Calculated properties

wurtzite-structure AlN containing 4.17 at.% calcium and 2.08 at.% tantalum relative to total cations, stress-free, one quasi-random Al45Ca2TaN48 cell
functional: r2SCAN
remark: the same calculation in r2SCAN+rVV10 missed its lab check
k_t^2: 7.6 %

the gas-phase ligand exchange Al(N(CH3)2)3 + Al(CH3)3 → Al(N(CH3)2)2(CH3) + Al(N(CH3)2)(CH3)2
functional: r2SCAN-D4//ωB97X-D3(BJ)
remark: not checked against measurements
reaction enthalpy ΔH_r (298 K): -19.1 kJ/mol

ReF6 adsorbate on a hydroxylated α-Al2O3(0001) surface with a bridging OH coverage of 15.3 per nm², coverage 0.73 per nm², intact
functional: r2SCAN+rVV10
remark: not checked against measurements; a bond of the surface opens
adsorption energy E_ads (negative = exothermic): -1.24 eV

monoclinic hafnium(IV) oxide (space group P2_1/c), F_i-F_O, charge +1, spin 1/2, on the O site with 3 Hf at a mean 2.08 Å, about C1 symmetry, nucleus: F with 3 Hf at 2.15 to 2.43 Å and 1 F at 2.29 Å, part of the defect, 3.69 Å from the atom with the most spin
functional: HSE06
remark: a lower, rearranged state exists; in a test radical the isotropic part was over 25% off the all-electron value
¹⁹F isotropic hyperfine interaction A_iso: -1.11 MHz
b(¹⁹F) in A∥ = a + 2b: 1.61 MHz

Si0.5Ge0.5(100)-(2×1), with one H on each dimer atom, etch step (*Si)2(*SiH)GeH + HF(g) → (*Si)2GeHF + *SiH2 (HF breaking the Ge-Si dimer bond), at a site where one Ge atom starts bonded to H at 1.54, Si at 2.40, Si at 2.41, Si at 2.44 Å, 1.22 nm² cell
functional: HSE06-D3(BJ)//r2SCAN+rVV10
remark: not checked against measurements; one random arrangement of the alloy
E_ads of the reactant prior to reaction (more negative = stronger binding): -0.14 eV
reaction energy referenced to the separated reactants: -0.28 eV

the (010) surface of polar orthorhombic (Pca21) ZrO2, polar axis c, with water at a chemical potential of -1.5 eV from a free molecule's energy at 0 K, lowest termination found
functional: r2SCAN+rVV10
remark: not checked against measurements
water coverage: 7.5 H2O per nm²

an adatom of Na on free-standing monolayer h-BN
functional: r2SCAN+rVV10 + SOC
remark: such values missed their lab check
(+/0) donor level above the valence band: 2.30 eV
(+1/0) charge transition level relative to the vacuum level: -3.74 eV

atomic oxygen incorporated interstitially just below the Si-terminated (011) facet of IrSi, axes b < a < c, the most weakly bound atom of an adsorbed layer of 5.1 O atoms/nm² (4 per cell), with the others left on the surface, most stable site up to 2.15 Å deep
functional: rev-vdW-DF2
remark: the layer reconstructs the surface, and other reconstructions may be lower; a whole plane shifted sideways, so it may depend on the slab's size; metastable, as a structure with another adatom moved lies lower
height of O relative to the top atomic plane of the clean surface: -1.70 Å
shortest O–Si distance: 1.70 Å
shortest O–Ir distance: 2.11 Å
distance between O and its nearest O neighbour in the adsorbed layer: 2.69 Å
QTAIM charge of O: -1.21 e

(111) surface of germanium with every outermost atom terminated by a single hydrogen atom, etch step (*Ge)3GeF + HF(g) + HF(g) → (*Ge)2GeF2 + *GeH + HF(g) (HF breaking the Ge-Ge back bond, with a second HF as the proton's relay), 1.25 nm² cell
functional: HSE06-D3(BJ)//r2SCAN+rVV10
remark: not checked against measurements
energy change on co-adsorbing the two unreacted molecules (negative means bound): -0.86 eV
overall reaction energy (isolated reactants to isolated products): 0.45 eV
reaction energy from separated reactants to adsorbed products: 0.08 eV
energy required to desorb the volatile reaction product: 0.37 eV

diamond (carbon), Mg_C, charge 0, spin 1, about C3v symmetry, nucleus: Mg with 12 C at 1.83 to 2.56 Å, part of the defect, 1.86 Å from the atom with the most spin
functional: r2SCAN on HSE06 geometries
²⁵Mg nuclear quadrupole coupling constant: -27.5 MHz
Voronoi atomic spin population ρ: 0.121 electrons

OH-covered a-SiO2 with 4.1 OH nm⁻², reaction O-SiPh(OMe)2* + H2O → O-SiPh(OH)(OMe)* + MeOH (co-reactant's ligand exchange; following O-H* + SiPh(OMe)3 → O-SiPh(OMe)2* + MeOH; the grafted Si is bonded to one O of the surface), 1.45 nm² cell
functional: RPBE//r2SCAN+rVV10
remark: r2SCAN+rVV10 missed its lab check on barriers; a higher saddle may lie on the way; one patch of a glass that a learned potential made
transition-state energy relative to the adsorbed state: 1.63 eV
E_TS relative to separated reactants: 1.53 eV
reverse activation energy from the adsorbed products: 1.21 eV

the reaction SiHOC(CH3)(CHC(CH3)(O))* → SiOC(CH3)(CHC(CH3)(O))* + H* on Ru(0001)
functional: r2SCAN+rVV10//rev-vdW-DF2
remark: the same calculation in rev-vdW-DF2 missed its lab check
activation barrier relative to the adsorbed reactant: 0.16 eV